First-principles data

* MgInAlO4 [#91]: DFT-r2SCAN calculated band gap 3.59 eV
* TlMg2OsO6 [#148]: DFT-HSE06 calculated band gap 2.27 eV
* Be3Te8SeO16F12 [#6]: G0W0 with spin-orbit coupling calculated band gap 6.11 eV
* NbVS4 [#51]: HSE06+D3 calculated band gap 0.45 eV
* Gd2ZrO5 [Cmcm]: DFT-r2SCAN calculated band gap 4.29 eV
* Cu3VO5 [#2]: r2SCAN+U calculated band gap 0.26 eV
* aluminium nitride [#156]: DFT-HSE06 calculated band gap 5.14 eV; vs experiment: AlN (hexagonal, P63mc): band gap = 5.9 eV (293 K)
* Ti2WO6 [#60]: r2SCAN+U calculated band gap 1.46 eV
* Be2InSi2N5 [P21]: DFT-r2SCAN calculated band gap 0.58 eV
* Zn3PtO5 [#194]: DFT-r2SCAN calculated band gap 0.00 eV
* Sr2Fe3O6Te [#139]: DFT-HSE06 calculated band gap 2.34 eV
* Sr4CoP3 [P21/m]: DFT-r2SCAN calculated band gap 0.66 eV
* ordered Ta0.25Nb0.75BeB [#101]: DFT-HSE06 calculated band gap 0.00 eV
* La13Ti10OsO42 [#146]: r2SCAN+U calculated band gap 0.88 eV
* SrAgNbO4 [#66]: DFT-HSE06 calculated band gap 2.47 eV
* SrMo6Se5S [#6], start: HSE06: GW (G₀W₀@HSE06) calculated band gap 0.00 eV
* Cs2LaF5 [Pnma]: PBE0 calculated band gap 9.21 eV
* Li2CoP4O12 [#2]: DFT-HSE06 calculated band gap 5.08 eV
* In2GeO2 [#12]: DFT-r2SCAN calculated band gap 0.45 eV
* Pa2CrSi2 [C2/c]: DFT-r2SCAN calculated band gap 0.00 eV
* Zr12MnAu3 [#202]: DFT-PBEsol calculated band gap 0.00 eV
* Cs2HgS2 [#55]: DFT-HSE06 calculated band gap 3.29 eV
* SiB12C2 [#8]: DFT-HSE06 calculated band gap 1.82 eV
* anhydrite (calcium sulphate): DD-r2SCANH calculated band gap 10.54 eV